When tetragonal InRu₄Sc₅ (101) (P4/mmm, tetragonal) (6.3 Å thick film) is calculated with HISS (remark: doubtful: it includes the strain energy of another functional's geometry), the γ_surf is 2.11 J m-2.
We ran DFT-HSE06 on orthorhombic B₃C₂Gd₂ (010) (Cmmm, orthorhombic) (20.5 Å thick film) (remark: doubtful: it includes the strain energy of another functional's geometry) and found that its γ_surf is 3.21 J m-2.
When rhombohedral Co₂Fe₅ (101̄1) (R3̄m, rhombohedral) (10.1 Å thick film) is calculated with DFT-PBEsol, the γ_surf is 3.09 J m-2.
We ran MACE-MPA-0 (machine-learned potential) on tetragonal Mg₄Pt₅Y (101) (P4/mmm, tetragonal) (9.8 Å thick film) and found that its γ_surf is 1.48 J m-2.
We ran DFT-HSE06 on the (110) surface of CaBiO2I (Cmcm) (20.9 Å film) and found that its γ_surf is 0.56 J m-2.
We ran GAM on the (110) surface of wolframite-type ScNbO4 (P2/c) (11.0 Å film) (remark: doubtful: it includes the strain energy of another functional's geometry) and found that its γ_surf is 1.27 J m-2.
We ran CHGNet 0.3.0 (machine-learned potential) on trigonal AgMnSe₂ (112̄0) (P3̄m1, trigonal) (7.5 Å thick film) and found that its γ_surf is 0.12 J m-2.
We ran DFT-PBEsol on orthorhombic Ca₃Ir₂Zn₃ (001) (Cmcm, orthorhombic) (14.8 Å thick film) and found that its γ_surf is 0.96 J m-2.
When orthorhombic AuBa₂Se (100) (Pmmn, orthorhombic) (9.1 Å thick film) is calculated with DFT-HSE06 (remark: doubtful: it includes the strain energy of another functional's geometry), the γ_surf is 0.49 J m-2.
When rhombohedral CuGaY₄Zn₂ (112̄0) (R3̄m, rhombohedral) (7.4 Å thick film) is calculated with DFT-HSE06 (remark: doubtful: it includes the strain energy of another functional's geometry), the γ_surf is 1.11 J m-2.
When orthorhombic AlNiRu (001) (Cmcm, orthorhombic) (3.8 Å thick film) is calculated with DFT-PBEsol, the γ_surf is 2.34 J m-2.
We ran DFT-PBEsol on tetragonal SbSc₂ (101) (P4/nmm, tetragonal) (14.7 Å thick film) and found that its γ_surf is 1.59 J m-2.
We ran DFT-HSE06 on trigonal BaBr₆Ca₂ (112̄0) (P3̄1m, trigonal) (11.0 Å thick film) and found that its γ_surf is 0.23 J m-2.
When orthorhombic C₂Ge₂Si₃Sn (110) (Fmm2, orthorhombic) (12.3 Å thick film) is calculated with DFT (LDA) (remark: doubtful: it includes the strain energy of another functional's geometry), the γ_surf is 1.05 J m-2.
We ran PET-OMAD-S (machine-learned potential) on tetragonal CuSb₂Sn (110) (I4̄2d, tetragonal) (6.5 Å thick film) and found that its γ_surf is 0.55 J m-2.
We ran DFT-r2SCAN on the (100) surface of SrMn2C2 (I4/mmm) (7.1 Å film) and found that its γ_surf is 1.78 J m-2.
When monoclinic CuSr₂ (010) (C2/m, monoclinic) (6.4 Å thick film) is calculated with r2SCAN+D3(BJ)-ATM, the γ_surf is 0.62 J m-2.
We ran HSE12s on cubic Au₂MgSc (110) (Fm3̄m, cubic) (7.0 Å thick film) (remark: doubtful: it includes the strain energy of another functional's geometry) and found that its γ_surf is 1.10 J m-2.
We ran optB88-vdW on orthorhombic Au₃Mg₈Sn₂ (010) (Cmmm, orthorhombic) (20.5 Å thick film) (remark: doubtful: it includes the strain energy of another functional's geometry) and found that its γ_surf is 0.76 J m-2.
We ran DFT-PBEsol on tetragonal Cu₂HfSc₃ (110) (P4mm, tetragonal) (9.0 Å thick film) and found that its γ_surf is 1.38 J m-2.
We ran DFT-r2SCAN on tetragonal As₄CaCo₄La (101) (P4/mmm, tetragonal) (7.4 Å thick film) (remark: doubtful) and found that its γ_surf is 1.08 J m-2.
When tetragonal Cd₄HgSe₅ (100) (I4̄m2, tetragonal) (4.3 Å thick film) is calculated with DFT (LDA) (remark: doubtful: it includes the strain energy of another functional's geometry), the γ_surf is 0.41 J m-2.
When the (100) surface of SrZn2Sn2 (P21/m) (14.0 Å film) is calculated with DFT-HSE06 (remark: doubtful: it includes the strain energy of another functional's geometry), the γ_surf is 0.59 J m-2.
We ran PET-OMat-S (machine-learned potential) on tetragonal Ru₄ScSn₃ (100) (I4/mmm, tetragonal) (4.5 Å thick film) and found that its γ_surf is 1.47 J m-2.